S replacing C (S_C) in tetragonal YC2 (3.12% S doping) was studied in r2SCAN, where its electronic density of states near the Fermi level (within about 0.4 eV) equals 0.252 states/eV per atom.

Ag2Ga2SeTe3 (space group C2, no. 5) was studied in r2SCAN, where its bulk modulus B equals 49 GPa.

the MgPtIn (1 1 0) surface (space group F-43m, no. 216) (8.9-Å-thick slab) was studied in r2SCAN, where its work function φ equals 4.06 eV.

The (101) surface of ZrVAg (space group P4/nmm) (11.8 Å film) was studied in MS-B86bl, where its work function φ equals 3.76 eV.

Within PET-OMat-S (machine-learned potential), Ru replacing Ir (Ru_Ir) (site 3 of 4) in V2IrCoGe2 (space group Pm, no. 6) (on 1 of 8 sublattice sites) is found to have a ΔE_sub of 0.84 eV.

Ti substituting for Y in LaY2Ni4Zn2 (space group C2/m) (1 in 8) was studied in HSE12s, where its electronic density of states near the Fermi level (within about 0.4 eV) equals 0.546 states/eV per atom.

the hexagonal Gd2O3 (0001) surface (17.5-Å-thick slab) was studied in r2SCAN, where its magnetization M equals 2.80 Bohr magnetons per atom.

Within PBEsol, the PtGeS (1 1 0) surface (space group Pca21, no. 29) (8.3-Å-thick slab) is found to have a work function φ of 5.29 eV.

Ag replacing Cu (Ag_Cu) (site 2 of 4) in Cu10Sn3 (space group P63/m, no. 176) (on 1 of 20 sublattice sites) was studied in r2SCAN, where its ΔE_sub equals 0.36 eV.

F replacing O (F_O) (site 3 of 3) in NaPb2O6I (space group P21/c, no. 14) (on 1 of 24 sublattice sites) was studied in r2SCAN, where its ΔE_sub equals -0.66 eV.

Within PBEsol, vanadium replacing Mn (14-fold site) in Mn3Au4 (space group I4/mmm, no. 139) (on 1 of 15 sublattice sites) (remark: not the ground state) is found to have a ΔE_sub of 0.32 eV.

A neutral Cl vacancy (V_Cl) in a sheet of HgTeCl (36-atom cell, chemical potentials of the pure elements) was studied in SG4 (remark: doubtful: it includes the strain energy of another functional's geometry), where its E_form equals 2.25 eV.

A neutral Mo vacancy (V_Mo) (12-fold site) in WMo (space group R3, no. 146) (cell size N_atoms = 32) was studied in PBEsol, where its electronic density of states near the Fermi level (within about 0.4 eV) equals 0.606 states/eV per atom.

The neutral N interstitial (N_i) in Pt2Cu3 (space group Pm, no. 6) (copper-rich, 30 atoms/cell) was studied in HSE06 (remark: doubtful: it includes the strain energy of another functional's geometry), where its E_form equals 2.84 eV.

the CrMn2Si (1 1 0) surface (space group P4/mmm, no. 123) (5.9-Å-thick slab) was studied in PBEsol (remark: doubtful), where its work function φ equals 4.87 eV.

Sc replacing Ti (Sc_Ti) in ZrTiSnS6 (space group P3m1, no. 156) (on 1 of 4 sublattice sites) was studied in r2SCAN+rVV10, where its ΔE_sub equals -0.54 eV.